First-principles data

Crystal & Space group & Theory & Remark & Result \\
\hline
Ru4NbTi5 & P4/mmm, #123 & r2SCAN meta-GGA & - & C11 398 GPa; C12 116 GPa; C13 120 GPa; C33 319 GPa; C44 88.2 GPa; C66 73.0 GPa \\
LaMg4Ag & Pmma & r2SCAN meta-GGA & - & C44 30.5 GPa; C55 26.8 GPa; C66 48.0 GPa \\
Ba6Sr8Ca & R-3 & r2SCAN meta-GGA & - & C11 18.4 GPa; C12 6.7 GPa; C13 4.9 GPa; C33 20.6 GPa; C44 4.7 GPa; C14 2.6 GPa \\
NbY3O7 & C2221, #20 & r2SCAN meta-GGA & - & C44 100 GPa; C55 95.3 GPa; C66 67.7 GPa \\
C17H14N2O & P-1, #2 & r2SCAN+rVV10 & - & C45 -0.1 GPa; C46 1.1 GPa; C56 -1.4 GPa \\
ε-NbN & P63/mmc & r2SCAN meta-GGA & - & C11 424 GPa; C12 180 GPa; C13 330 GPa; C33 369 GPa; C44 147 GPa \\
Ba2Cu2HfS5 & C2/m & r2SCAN meta-GGA & - & C11 91.2 GPa; C12 40.9 GPa; C13 46.9 GPa; C22 131 GPa; C23 25.2 GPa; C33 93.8 GPa \\
Mo2YSi2C & P4/mmm, #123 & r2SCAN meta-GGA & - & C11 411 GPa; C12 86.4 GPa; C13 98.0 GPa; C33 299 GPa; C44 71.5 GPa; C66 56.2 GPa \\
PdAgF6 & P-1, #2 & r2SCAN meta-GGA & - & C11 52.9 GPa; C12 17.7 GPa; C13 31.0 GPa; C22 56.6 GPa; C23 35.1 GPa; C33 73.7 GPa \\
InPdIrMg & F-43m, #216 & r2SCAN meta-GGA & elastically unstable & C11 143 GPa; C12 157 GPa; C44 89.2 GPa \\
NiCa2B10 & Pbam, #55 & r2SCAN meta-GGA & - & C11 317 GPa; C12 131 GPa; C13 41.3 GPa; C22 334 GPa; C23 37.0 GPa; C33 424 GPa \\
Sc5Mg3 & P4/mmm & r2SCAN meta-GGA & - & C11 101 GPa; C12 10.6 GPa; C13 45.7 GPa; C33 59.0 GPa; C44 57.9 GPa; C66 20.8 GPa \\
AgLaSrS3 & Pnma, #62 & r2SCAN+rVV10 & - & C11 95.3 GPa; C12 28.9 GPa; C13 39.0 GPa; C22 115 GPa; C23 35.2 GPa; C33 61.9 GPa \\
Zr2ON2 & P1, #1 & r2SCAN meta-GGA & - & C11 349 GPa; C12 143 GPa; C13 145 GPa; C22 350 GPa; C23 148 GPa; C33 346 GPa \\
beta-nickel oxalate & - & r2SCAN+U & - & C44 74.8 GPa; C55 45.9 GPa; C66 38.2 GPa; C15 25.8 GPa; C25 3.6 GPa; C35 6.2 GPa \\
CuTb3GeSe7 & P63, #173 & r2SCAN meta-GGA & - & C11 111 GPa; C12 37.9 GPa; C13 46.5 GPa; C33 57.2 GPa; C44 32.5 GPa \\
magnesium hexafluorostannate & P312, #149 & r2SCAN meta-GGA & - & C11 80.8 GPa; C12 28.2 GPa; C13 38.5 GPa; C33 121 GPa; C44 54.3 GPa; C15 1.0 GPa \\
Nb8Li7O24 & P1, #1 & r2SCAN meta-GGA & - & C11 182 GPa; C12 77.8 GPa; C13 68.8 GPa; C22 202 GPa; C23 63.2 GPa; C33 189 GPa \\
MoCr2F8 & C2/m, #12 & r2SCAN+U & - & C44 25.2 GPa; C55 16.2 GPa; C66 26.4 GPa; C15 -22.2 GPa; C25 5.0 GPa; C35 -4.6 GPa \\
C19H25NO8 & P1, #1 & r2SCAN+rVV10 & - & C44 9.9 GPa; C55 3.9 GPa; C66 8.5 GPa; C14 1.1 GPa; C15 1.0 GPa; C16 -0.3 GPa \\
CuAsTe3 & Cmc21, #36 & r2SCAN+rVV10 & - & C11 75.9 GPa; C12 41.6 GPa; C13 33.7 GPa; C22 83.6 GPa; C23 41.8 GPa; C33 72.5 GPa \\
Sc4NSe2S & P2/m, #10 & r2SCAN meta-GGA & - & C44 84.6 GPa; C55 71.8 GPa; C66 79.6 GPa; C15 -11.8 GPa; C25 17.5 GPa; C35 -0.5 GPa \\
GaAl2As3 & Cc & r2SCAN meta-GGA & - & C46 -12.8 GPa \\
MoAlLaO6 & P312, #149 & r2SCAN meta-GGA & - & C11 276 GPa; C12 133 GPa; C13 96.2 GPa; C33 188 GPa; C44 50.9 GPa; C15 -30.2 GPa \\